Σ5(210) boundary in a bicrystal of cobalt / LDA (SIESTA, unrelaxed, minimal basis) / specific resistance 0.3451 fΩ m²
C for Si in the film (site 5, with 6 Ti and 2 Si as neighbours) at a contact of amorphous Ti0.50Si0.50 on Si, sample 7 / PET-MAD (a learned potential, unrelaxed) / segregation energy from the bulk 0.483 eV
B for Si in plane 2 (site 1, with 3 Ge and 1 Si as neighbours) at a contact of amorphous Ti0.50(Si,Ge)0.50 on Si0.5Ge0.5, sample 4 / r2SCAN / volume added by the dopant -10.6 Å³ / energy left once the dopant is taken out 0.00090 eV / volume change left once the dopant is taken out, in size 0.37 Å³
a (20-21) grain boundary in Ru with S in hole 1 and O for its roomy atom / r2SCAN / segregation energy per defect -1.67 eV / boundary energy -1.21 J/m² / excess volume 1.03 Å / specific resistance 0.9245 fΩ m²